First-principles data

Pnma LaYO3(110) on Pmc21 InGaN2(100) [wurtzite (11-20)]
functional: r2SCAN+rVV10 with HSE06 band edges
valence offset (film less substrate): -1.27 eV
conduction offset (film less substrate): 3.49 eV

InP(100) covered by ZnTe(100), coincidence cell 2
functional: r2SCAN+rVV10 with HSE06 band edges
valence offset (film less substrate): 0.60 eV

AlInP2(100) [zincblende (110)] covered by RbAgO(100)
functional: r2SCAN+rVV10 with HSE06 band edges
valence offset (film less substrate): -0.67 eV
conduction offset (film less substrate): 0.02 eV

CuBr(110) covered by ZnGeAs2(110)
functional: r2SCAN+rVV10 with dielectric-dependent hybrid r2SCAN band edges
remark: not checked against measurements
valence offset (film less substrate): 0.86 eV
conduction offset (film less substrate): -0.84 eV

cubic ZnS(110) covered by Sc2Se3(001)
functional: r2SCAN+rVV10 with HSE06 band edges
valence offset (film less substrate): 0.97 eV
conduction offset (film less substrate): -1.19 eV

HgCdTe2(100) [zincblende (110)] covered by Sm2O2Se(01-11)
functional: r2SCAN+rVV10 with HSE06 band edges
remark: 4f levels left out
valence offset (film less substrate): -0.76 eV
conduction offset (film less substrate): 1.78 eV

Pnma Ca2Ge(100) on P2/c ZnWO4(010)
functional: r2SCAN+rVV10 with HSE06 band edges
valence offset (film less substrate): 3.95 eV
conduction offset (film less substrate): 0.29 eV

P63/mmc InSe(0001) on Cmcm Al2TiO5(010)
functional: r2SCAN+rVV10 with HSE06 band edges
valence offset (film less substrate): 3.37 eV
conduction offset (film less substrate): -0.23 eV